Formula & Space group & Theory & Photovoltaic efficiency limit for an absorber thickness of 50 nm [%] & Calculated optical absorption edge minus bandgap [eV] \\
\hline
Sb1 Si1 Te3 & R$\bar{3}$ & an independent-particle absorption spectrum (r2SCAN, shifted to HSE06's gap) & 18.2 & 0.34 \\
Cd1 S3 Zn2 & Cc & an independent-particle absorption spectrum (r2SCAN, shifted to HSE06's gap) & 1.97 & 0.03 \\